Simulation summary

r2SCAN predicts that CdSc2Se4 (P-42m) (in the unit cell of CdGa2Se4) has a lowest optical phonon at the zone centre (negative if imaginary) of 36.67 cm⁻¹, a mean electronic relative permittivity of 6.357, a long-wavelength refractive index (mean over directions) of 2.521 and a birefringence (extraordinary less ordinary index) of 0.007.

HSE06+D3(BJ) gives TaF4 (I4/mmm) (-3% (001) biaxial strain) a lowest optical phonon at the zone centre (negative if imaginary) of 103.9 cm⁻¹.

PBEsol predicts that orthorhombic MgSiN2 (ε_biax = +2.25% in the (100) plane, all other strains zero) has a lowest optical phonon at the zone centre (negative if imaginary) of 209.3 cm⁻¹, a mean electronic relative permittivity of 4.507 and a long-wavelength refractive index (mean over directions) of 2.123.

r2SCAN+D3(BJ) predicts that Rb2TeO2F4 (I4/m) (-2.4% [001] uniaxial strain) has a lowest optical phonon at the zone centre (negative if imaginary) of 17.22 cm⁻¹, a mean electronic relative permittivity of 2.179, a long-wavelength refractive index (mean over directions) of 1.476 and a birefringence (extraordinary less ordinary index) of 0.041.

PBEsol predicts that ordered Cs0.5Na0.5MgSb (P-3m1) has a lowest optical phonon at the zone centre (negative if imaginary) of 47.94 cm⁻¹.

PBEsol gives Ga (Cmcm) (at 9 GPa) a lowest optical phonon at the zone centre (negative if imaginary) of 60.83 cm⁻¹.

r2SCAN predicts that ScCu4In (F-43m) (+1.6% [001] uniaxial strain) has a lowest optical phonon at the zone centre (negative if imaginary) of 106.4 cm⁻¹.

HSE06 predicts that MgLi2SnTe4 (I-4) (at 3 GPa) has a lowest optical phonon at the zone centre (negative if imaginary) of 36.45 cm⁻¹.

PBEsol gives Ag2ZnIn (Cmmm) a lowest optical phonon at the zone centre (negative if imaginary) of 24.49 cm⁻¹.

PBEsol predicts that Ru3Pd3Ge2Si (Amm2) has a lowest optical phonon at the zone centre (negative if imaginary) of 45.71 cm⁻¹.

r2SCAN predicts that YCrF6 (R-3) (-3% (0001) biaxial strain) has a lowest optical phonon at the zone centre (negative if imaginary) of 70.54 cm⁻¹.

MACE-MPA-0 (machine-learned potential) predicts that MnSiO3 (R-3) (+1.6% (0001) biaxial strain) has a lowest optical phonon at the zone centre (negative if imaginary) of 164.0 cm⁻¹.

PBEsol gives InGaAl2Sb2As2 (Cm) a lowest optical phonon at the zone centre (negative if imaginary) of 33.93 cm⁻¹.

r2SCAN+D3(BJ) predicts that YVS4 (P-1) has a lowest optical phonon at the zone centre (negative if imaginary) of 80.63 cm⁻¹.

rVV10 gives BiTeF (P3m1) (+0.8% [11-20] uniaxial strain) a lowest optical phonon at the zone centre (negative if imaginary) of 75.08 cm⁻¹.

r2SCAN predicts that CsKAuSb (P21/m) (at 2 GPa) has a lowest optical phonon at the zone centre (negative if imaginary) of 39.65 cm⁻¹.

PET-MAD-S 1.6 (machine-learned potential) predicts that Y2Sc3N5 (C2/m) has a lowest optical phonon at the zone centre (negative if imaginary) of 158.9 cm⁻¹.

PBEsol gives ordered Mg0.4Cd0.6Te (R3m) a lowest optical phonon at the zone centre (negative if imaginary) of 20.10 cm⁻¹.

PBEsol gives Sc3HfAl8 (P3m1) a lowest optical phonon at the zone centre (negative if imaginary) of 114.2 cm⁻¹, a resistivity from phonons at 300 K (in the basal plane) of 24.15 μΩ cm, a resistivity from phonons at 300 K (along c) of 37.71 μΩ cm, an electron-phonon coupling constant λ of 0.224 and an electrons' mean free path at 300 K of 7.938 nm.

PET-MAD-S 1.6 (machine-learned potential) predicts that Cu3PS4 (P-43m) has a lowest optical phonon at the zone centre (negative if imaginary) of 81.64 cm⁻¹.

MACE-MPA-0 (machine-learned potential) predicts that Sc2Te (P4/nmm) has a lowest optical phonon at the zone centre (negative if imaginary) of 55.43 cm⁻¹.

r2SCAN gives Pt2CuGa2 (P-3m1) a lowest optical phonon at the zone centre (negative if imaginary) of 77.21 cm⁻¹.

PBEsol gives CaRhO6I (P312) a lowest optical phonon at the zone centre (negative if imaginary) of 170.2 cm⁻¹, a mean electronic relative permittivity of 6.098, a long-wavelength refractive index (mean over directions) of 2.469 and a birefringence (extraordinary less ordinary index) of -0.830.

r2SCAN predicts that KCuAl2Se4 (I-4) has a lowest optical phonon at the zone centre (negative if imaginary) of 42.75 cm⁻¹.